First-principles data

MgO [Fm-3m], hydrogen interstitial, charge 0, spin 1/2, about Td symmetry, nucleus: Mg with 6 O at 2.06 to 2.11 Å, 3.51 Å from the atom with the most spin, mean of 12 alike by r²SCAN on HSE06 geometries (remark: this charge is never the stable one; the isotropic part lacks core polarization) → isotropic part of the ²⁵Mg hyperfine tensor -0.67 MHz, magnesium-25 anisotropic HFCC b defined by A∥ = a_iso + 2b -0.15 MHz
beta-Si3N4 [P6_3/m], magnesium replacing silicon, charge -1, spin 1/2, about Cs symmetry, nucleus: Mg with 4 N at 1.93 to 2.01 Å, part of the defect, 2.01 Å from the atom with the most spin by HSE06 (remark: the isotropic part lacks core polarization) → isotropic part of the ²⁵Mg hyperfine tensor 2.72 MHz, magnesium-25 anisotropic HFCC b defined by A∥ = a_iso + 2b -0.17 MHz